Task: estimate the RPBE on r2SCAN geometries result for one impact of a neutral 25 eV Cl atom on bare TiN(100) slab (0 K slab, normal-incidence trajectory whose line lies 1.08 Å from N at the top and 1.12 Å from Ti 0.2 Å under the top, taken at the projectile's force maximum) (remark: not checked against measurements; one trajectory, not a mean).
Answer: potential energy (relative to the slab at rest and the projectile far away) 11.87 eV

Task: estimate the RPBE on r2SCAN geometries result for one impact of a neutral 15 eV Ar atom on clean (0001) surface of ruthenium (impacting along the normal, in-plane distances 0.77 Å from the uppermost Ru and 1.30 Å from an Ru 2.0 Å below the top, at 0 K, when the force on the projectile peaks) (remark: not checked against measurements; one trajectory, not a mean).
Answer: potential energy (relative to the slab at rest and the projectile far away) 10.85 eV

Task: estimate the r2SCAN result for one impact of a neutral 25 eV Kr atom on clean α-quartz SiO2(0001) closed with siloxane bridges (incident along the normal, aimed at a point 0.1 Å from the highest Si atom, on a line that passes 1.57 Å from O at the top and 1.51 Å from O 0.1 Å below the top, slab at 0 K, at the moment of the greatest force on the projectile) (remark: not checked against measurements; one trajectory, not a mean).
Answer: potential energy (relative to the slab at rest and the projectile far away) 13.18 eV

Task: estimate the PBEsol on r2SCAN geometries result for one impact of a neutral 25 eV Kr atom on initially clean buckled-dimer Si(100)-p(2×2) with 13.5 F atoms added per nm² (normal incidence, aimed 0.1 Å from the highest Si atom, on a line passing 1.30 Å from F 0.8 Å above the top and 1.50 Å from F 0.6 Å above the top, slab at 0 K, at the moment of greatest force on the projectile) (remark: not checked against measurements; one trajectory, not a mean).
Answer: potential energy (relative to the slab at rest and the projectile far away) 9.62 eV